DFT results

- Ti5Te (space group Cmmm): GGA-PBEsol bulk modulus 119 GPa
- A-type Y2O3 (space group P-3m1), niobium substituting for yttrium, 1-in-18 replacement: r2SCAN meta-GGA cell parameter a 3.649 Å, cell length c 5.811 Å, mean distance between the dopant and its 7 nearest neighbours 2.307 Å, per-atom volume change ΔV/V0 -0.975 %